Computed values

A nanosheet of GeSi3H (Br substituted for the outermost H atoms) was studied in r²SCAN, where its EA equals 4.82 eV.
A sheet of PtS2 in P-3m1 (2 layers) was studied in PBEsol, where its EA equals 4.60 eV.
In2CO(11-20) in P3m1 (film thickness 7.4 Å) was studied in PW91, where its EA equals 4.94 eV.
Within LDA, α-RbAlF4(100) in P4/mbm (film thickness 10.4 Å) is found to have an EA of 1.90 eV.
A thin (001)-oriented layer of SrTe (~13 Å thick) was studied in PBE, where its EA equals 2.64 eV.
Within vdW-DF-cx, a nanosheet of rhombohedral WS2 (3-layer slab) (remark: doubtful) is found to have an EA of 4.08 eV.
Within PBE+D4, a nanosheet of ordered Bi2S0.5Se1.5Te in C2/m (2-layer slab) is found to have an EA of 4.65 eV.
anti-CdCl2-type Cs2O(11-20) (film thickness 8.2 Å) was studied in r²SCAN, where its EA equals 0.95 eV. As measured, Cs2O (R-3m) has an electron affinity of 0.6 eV (n-type).
monoclinic HfO2(001) in P21/c (film thickness 7.8 Å) was studied in LDA, where its EA equals 3.43 eV. In experiments on HfO2 (phase not stated), the electron affinity is 2.5 eV.
As substituting for S in a sheet of GaS (under +1.2% of biaxial strain in its plane, 5.56% As) was studied in PBE, where its EA equals 5.70 eV.
Within r2SCAN+D3(BJ)-ATM, the (110) surface of K2NaAlF6 in Fm-3m (5.7 Å film) is found to have an EA of 1.42 eV.
Within r²SCAN, a (001)-oriented surface of chlorargyrite (AgCl) (film thickness 22.2 Å) is found to have an EA of 4.16 eV. Experimentally, AgCl (Fm-3m) has an electron affinity of 3 eV.
AlN(10-10) (film thickness 10.7 Å) was studied in PBE+D3, where its EA equals 2.75 eV. In experiments on AlN (wurtzite, P63mc), the electron affinity is 1.9 eV (298 K).
ordered Ge0.5Si0.5O2(001) in P21 (film thickness 21.1 Å) was studied in HSE06@PBE, where its EA equals 4.71 eV.
ordered In0.5Ga0.5N(11-20) in P3m1 (film thickness 10.1 Å) was studied in LDA, where its EA equals 5.02 eV.
Within PBEsol, the (010) surface of M'-YTaO4 in P2/c (5.5 Å film) is found to have an EA of 2.93 eV.
Within LDA, ordered Sn0.5Si0.5O2(010) in Cmmm (film thickness 6.5 Å) is found to have an EA of 6.62 eV.
An In-for-Si substitution (In_Si) in a sheet of ordered Ge0.5Si0.5CrSe3 (1 of 4 replaced) was studied in PBE (remark: doubtful), where its EA equals 5.03 eV.
A sheet of 4H-SnS2 in P63mc (2 layers) was studied in HSE06@PBE, where its EA equals 5.04 eV. As measured, SnS2 (P-3m1) has an electron affinity of 4.24 eV.
rhombohedral NaNbO3(11-20) in R3c (film thickness 8.1 Å) was studied in LDA, where its EA equals 4.64 eV.
Within r²SCAN, ordered In0.75Ga0.25Te0.5Se0.5(100) in C2 (film thickness 8.1 Å) (remark: doubtful: the cells may differ in a second way, such as a distortion that only some of them made, so their differences needn't come from the stated change) is found to have an EA of 4.46 eV.
Within PBE+D3, a nanosheet of SnSSe in Cm (2-layer slab) (remark: doubtful) is found to have an EA of 5.18 eV.
Within PBE+D3, a sheet of InGaSe2 in R3m (2 layers) (remark: doubtful) is found to have an EA of 4.68 eV.
InGaNAs(11-20) in P3m1 (film thickness 5.6 Å) was studied in PBE, where its EA equals 4.56 eV.
The (10-10) surface of Al6C3SeS2 in P31m (5.2 Å film) was studied in PBEsol, where its EA equals 3.75 eV.
Within PBE, ordered Mg0.5Zn0.5Se(11-20) in P3m1 (film thickness 8.3 Å) is found to have an EA of 3.69 eV.
Within PBE, LaSbO4(100) in Pbcn (film thickness 8.1 Å) is found to have an EA of 4.14 eV.
Li2ClF(110) in P4/mmm (film thickness 7.2 Å) was studied in PBEsol (remark: doubtful: the cells may differ in a second way, such as a distortion that only some of them made, so their differences needn't come from the stated change), where its EA equals 1.27 eV.
Within PBE+D3, AgO4I(100) in I-42m (film thickness 5.2 Å) is found to have an EA of 5.53 eV.
B3NP2(100) in Imm2 (film thickness 7.5 Å) was studied in SCAN, where its EA equals 4.64 eV.
A nanosheet of WSSe in P-3m1 (5-layer slab) was studied in r²SCAN (remark: doubtful), where its EA equals 3.67 eV.
Within PBE, Bi3SbSe2Te4(010) in Cm (film thickness 8.6 Å) is found to have an EA of 4.01 eV.